## La3N2 (Immm)
DFT (r2SCAN) results
remark: the magnetic order is undecided
largest atomic moment: 0.03 μB
magnetisation: 0.04 T
size of the spin polarisation at Fermi level: 3 %

## rhombohedral NbEuN2 (R-3m, No. 166)
PBEsol, fully quasi-harmonic results
mean linear thermal expansion at 300 K in the full quasi-harmonic approximation by PBEsol: 8.9 10⁻⁶/K

## orthorhombic iridium trioxide (IrO3) (Cmcm, No. 63)
r²SCAN, for the best-conducting or the mean polarisation results
energy of the lowest plasmon for the best-conducting or the mean polarisation: 3.47 eV

## SrNiSi3 (I4mm)
r²SCAN, from the optical spectrum results
plasma energy of the free electrons: 4.85 eV

## triclinic Re2MoSe4 (P-1, No. 2)
hybrid DFT (HSE06) results
computed least direct gap: 1.89 eV

## rhombohedral mercury(II) hexafluorosilicate (HgSiF6) (R-3m, No. 166)
DFT (r2SCAN) results
volume: 10.9 Å³ per atom

## orthorhombic ZrMgGe (Pnma, No. 62)
DFT (r2SCAN) results
volume: 18.9 Å³ per atom

## orthorhombic ZnBeK2As2 (Pmmn, No. 59)
r²SCAN+rVV10 results
density: 3.48 g/cm³
energy above competing phases: 17 meV/atom
cohesive energy: 2.81 eV/atom

## Y4Pd3 (I-43d)
a learned potential, Reuss's bound at 300 K, on a structure that the potential relaxed and DFT didn't results
Reuss bulk modulus at 300 K by a learned potential: 74.3 GPa

## tetragonal ZnBeCu2 (P4/mmm, No. 123)
DFT (r2SCAN) results
magnetic moment: 0.00 μB per atom

## CaAs3 (C2/m)
DFT (r2SCAN) results
magnetic moment: 0.00 μB per atom

## monoclinic ordered Te2I0.5Br0.5 (C2/m, No. 12)
rev-vdW-DF2 results
volume: 34.8 Å³ per atom

## orthorhombic RhNbP (Pnma, No. 62)
r²SCANh results
volume: 14.0 Å³ per atom

## orthorhombic Ti2DyNaO6 (Pmn21, No. 31)
DFT (r2SCAN) results
remark: 4f levels left out
computed band gap: 2.90 eV

## tetragonal silicon disulfide (SiS2) (P-4m2, No. 115)
DFT (r2SCAN) results
formation energy: -0.68 eV per atom
experiment: SiS2 (Ibam): formation enthalpy = -250.6 kJ/mol (298 K)

## CdTi2O5 (Cmcm)
hybrid DFT (HSE06) results
computed least direct gap: 4.36 eV

## monoclinic Be2CaCl6 (C2/c, No. 15)
r²SCAN+rVV10 results
density: 2.20 g/cm³
energy above competing phases: 40 meV/atom
cohesive energy: 4.02 eV/atom

## monoclinic Pb2TlS2Br (C2/m, No. 12)
hybrid DFT (HSE06) results
computed band gap: 1.76 eV

## TaNbS6 (Pm)
DFT (PBE) results
density: 4.83 g/cm³
energy above competing phases: 48 meV/atom
cohesive energy: 4.96 eV/atom
states at Fermi level: 0.28 per eV per atom

## cubic InPtNa2 (F-43m, No. 216)
DFT (PBE) results
volume: 20.4 Å³ per atom

## tetragonal Zn2Ca3As2H4 (I4/mmm, No. 139)
DFT (r2SCAN) results
formation energy: -0.72 eV per atom

## rhombohedral PtSrBa (R3m, No. 160)
DFT (PBEsol) results
phonon-limited resistivity at 300 K: 29.9 μΩ cm

## tetragonal YSbTe (P4/nmm, No. 129)
isotropic Eliashberg theory in PBEsol results
superconducting temperature by isotropic Eliashberg theory: 0.2 K

## cubic SnCu4Ti (F-43m, No. 216)
r²SCAN+rVV10 results
formation energy: -0.05 eV per atom